First-principles data

According to DFT (PBEsol), L11 PtAg has a calculated band gap of 0.0 eV.